{"compound": "titanium dioxide", "space_group": "Pnma, #62", "method": "r2SCAN", "remark": "doubtful: it includes the strain energy of another functional's geometry", "ΔE vs. anatase [meV atom⁻¹]": 74.43}